Formula & Space group & Case & Method & Remark & Result \\
\hline
the reaction Mo(PF3)6(g) + 4 SiHCl3(g) → MoSi2(s) + 2 SiCl4(g) + 6 PF3(g) + 4 HCl(g) & - & - & optB88-vdW//rev-vdW-DF2 & this method missed its lab check, putting depositions too far uphill & reaction energy (electronic) 5.25 eV; ΔG at 200 °C with each gas at 1 bar -0.23 eV; ΔG at 300 °C with each gas at 1 bar -1.27 eV; ΔG at 400 °C with each gas at 1 bar -2.29 eV \\
α-GaN & - & Ga vacancy paired with Zn at the Ga position (V_Ga–Zn_Ga), total magnetization (μB): 2 for q = 0, 3 for q = -1, metastable minimum for q = 0 & DD-r2SCAN & the same atoms are lower as another defect; may be a broken-symmetry spin state; the spin is unsure; such values missed their lab check & Franck–Condon relaxation energy in charge state 0 after a vertical transition from charge state -1 0.60 eV; SHR in charge state 0, from the geometry of charge state -1 15; effective phonon energy at charge 0, 0/-1 configuration coordinate 34 meV; Franck–Condon relaxation energy in charge state -1 after a vertical transition from charge state 0 0.47 eV; SHR in charge state -1, from the geometry of charge state 0 12; effective phonon energy at charge -1, 0/-1 configuration coordinate 32 meV \\
a bilayer of WSiGeN4 (N-Ge-N-W-N-Si-N from the bottom) on MoSi2N4 sliding from AbBcBbA BaAcAaB to AbBcBbA CbBaBbC stacking & - & sites lettered from the bottom, anions in capitals, strained to a common lattice & rev-vdW-DF2 & not checked against measurements; this method probably binds layers somewhat too strongly & interlayer binding energy (in AbBcBbA BaAcAaB stacking) 24.28 meV/Å²; sliding barrier (out of AbBcBbA BaAcAaB stacking) 35.75 meV per unit cell; sliding barrier per area (out of AbBcBbA BaAcAaB stacking) 4.807 meV/Å²; sliding barrier (out of AbBcBbA CbBaBbC stacking) 0.91 meV per unit cell \\
diamond (C) & - & substitutional Cd impurity (Cd_C), charge +1, spin 3/2, about Td symmetry, nucleus: C with 3 C at 1.49 Å and 1 Cd at 1.92 Å, with the most spin, mean of 4 alike & r2SCAN on HSE06 geometries & - & spin density integrated over the atom's Voronoi cell 0.427 electrons \\
(101) surface of α-cristobalite SiO2 with 4.9 Q³ silanols/nm² & - & band of the C-H stretch of CH bonded to two C and Ru (5 modes per cell) at the reacting site before the step O-Ru(C5H5)* + H2O → O-Ru(OH)* + CpH (earlier: RuCp2 binds at O-H and loses Cp as CpH), 1.6 nm² per periodic cell & r2SCAN+rVV10 & such values missed their lab check in r2SCAN+rVV10 & ω_harm (lowest mode of the band) 3195 cm-1; highest harmonic normal-mode frequency within the band 3223 cm-1 \\
oxidative addition RhCl(CO)2(g) + HBr(g) → RhHBrCl(CO)2(g) & - & - & PW6B95-D3(BJ)//ωB97X-D3(BJ) & the same calculation in ωB97M-V missed its lab check on transition metals' reaction enthalpies & H(products) − H(reactants) at 298 K -49.6 kJ/mol \\
α-Al2O3 & R-3c & Y at the Al position paired with N at the O position (Y_Al–N_O), ground-state configuration in each charge state & DD-r2SCAN & the pair may not be bound; not checked against measurements & charge-state transition level (-/0) referenced to the VBM 4.52 eV; pressure coefficient of ε(0/-1) − EV 7 meV/GPa; pressure coefficient of the depth of the (0/-1) charge transition level below the conduction band edge 44 meV/GPa \\
hydroxylated monoclinic ZrO2(-111) surface (4.5 bridging OH/nm²) & - & C atom (bonded to 3 H and Pt; one of 3 alike) of intact adsorbed Pt(MeCp)Me3, surface coverage 0.75 nm⁻² & r2SCAN on r2SCAN+rVV10 geometries & - & ground-state q_Bader(C) -0.11 e; QTAIM charge of C in the presence of the core hole, including the hole's charge -1.05 e; increase in the adsorbate's Bader electron population with the core hole (an overestimate of the charge transfer) 0.07; CLS_max − CLS_min for C 1s over like atoms (initial state) 0.09 eV \\